First-principles data

CrTiO5 (P4/n, #85) by DD-r²SCANH → theoretical band gap 2.97 eV
AlSbO4 (aluminum antimonate) (Cmmm, #65) by hybrid DFT (HSE06) → theoretical band gap 3.82 eV
Li2TeO4 (lithium tellurate) (P21/c, #14) by DFT (r2SCAN) → theoretical band gap 2.73 eV
cubic antiperovskite Ca3AuN by DFT-PBE → theoretical band gap 0.00 eV
alpha-sodium molybdate, start: r²SCAN by GW (G₀W₀@r²SCAN) → theoretical band gap 7.47 eV [lab value: optical gap 4.57 eV (absorption edge from [F(R)hv]^2 plot, UV-Vis diffuse reflectance)]
InOBr (indium oxybromide) (Pmmn, #59) by r²SCAN+rVV10 → theoretical band gap 2.68 eV
Ti3Mo2Si3 (P63/mcm, #193) by DFT (r2SCAN) → theoretical band gap 0.00 eV
K2BeBr4 (P21/m, #11) by hybrid DFT (HSE06) → theoretical band gap 5.49 eV
Zn5TeSe4 (I-4) by hybrid DFT (HSE06) → theoretical band gap 2.38 eV
BeGaAsI (I-4m2, #119) by HSE06+D3 → theoretical band gap 0.75 eV
PdSiI4 (I-4, #82) by hybrid DFT (HSE06) → theoretical band gap 1.76 eV
NbRh11 (P-62m) by DFT-PBE → theoretical band gap 0.00 eV